DFT results

Calculations on ZnSiPAs (space group #156) with DFT (PBEsol) yield a K_0 of 74 GPa. With CHGNet 0.3.0 (machine-learned potential), we obtain for ordered W₀.₅Mo₀.₅ (space group #65) (under biaxial strain of +1.6% in the (100) plane) a minimum optical phonon frequency ω_min at the Γ point (imaginary modes negative) of 71.57 1/cm. With DFT (r2SCAN), we obtain for WHfSi₂O₈ (space group #44) (under biaxial strain of -1% in the (001) plane) a volume of 9.6 A^3/atom. Calculations on Sn9Si7 (space group Cm) (+2.4% biaxial strain in the (001) plane) with DFT (PBEsol) yield a strain energy per atom of 8.418 meV/atom and a direction-averaged in-plane stress σ_ip (positive for tension) of 2.019 GPa. Calculations on HgPbSTe (space group R3m) with DFT (PBEsol) yield a volume of 31.0 A^3/atom. With DFT-LDA, we obtain for a sheet of NbSeTe (remark: doubtful) an E_vac − E_F of 5.47 eV. With HSEsol, we obtain for GaInAsSb (space group P3m1) (+1.5% biaxial strain in the (0001) plane) a computed energy band gap of 0.00 eV. Calculations on Zr₃Nb₂O₁₀ (space group #12) (-2.4% axial strain along [100] at fixed cross-section) with DFT (PBEsol) (remark: doubtful: the average over energy may be far from the value at the Fermi level itself, and can even change the other way) yield an electronic density of states near the Fermi level (within about 0.4 eV) of 0.477 states/eV per atom. Calculations on Ru₂CoCu (space group #47) (under biaxial strain of -3% in the (001) plane) with MACE-MPA-0 (machine-learned potential) yield a volume of 12.3 A^3/atom. Calculations on Li₄AsH (space group #88) (ε_[001] = -2.25%, uniaxial) with revPBE yield a conduction-band effective mass of 0.33 m_e. Calculations on MoSi2-type OsAl₂ (under biaxial strain of -1.6% in the (001) plane) with DFT (r2SCAN) yield a volume of 13.5 A^3/atom. Calculations on ordered VGe₀.₂₅Si₁.₇₅ (space group #5) with DFT (PBEsol) yield an average distance from the V site to its 10 nearest neighbors of 2.580 angstrom. With PET-OMat-S (machine-learned potential), we obtain for PtAgRhAl (space group #47) a volume of 15.2 A^3/atom. With LAK, we obtain for ordered Cd₀.₂₅Hg₀.₅Zn₀.₂₅Te (space group #25) a direction-averaged hole mass m_h (harmonic mean) of 0.101 m_e. Calculations on CaAl₂HfO₆ (space group #123) with r2SCAN+rVV10 yield a minimum optical phonon frequency ω_min at the Γ point (imaginary modes negative) of -207.3 1/cm. With BLYP, we obtain for Sr₂BN₂Br (space group #166) a volume of 23.0 A^3/atom.